Calculated properties

- Mg₂RhGa [P6₃/mmc], neutral gallium-on-rhodium antisite, 32-atom cell, from the pure elements: hybrid DFT (HSE06) (remark: doubtful: it includes the strain energy of another functional's geometry) defect formation energy 0.80 eV
- Na₂AgCl₃ [Immm], (100) slab, 7.9 Å film: DFT (r2SCAN) surface energy 0.38 J/m^2
- MnS₂O₆F₂ [P3̄], nanosheet, 3 layers: r2SCAN+rVV10 hole effective mass (harmonic mean over directions) 3.937 m_e, largest single-site spin moment (m_max) 4.438 Bohr magnetons
- HgTeCl [P1̄], nanosheet, 2 layers: DFT (LDA) CBM effective mass 0.23 m_e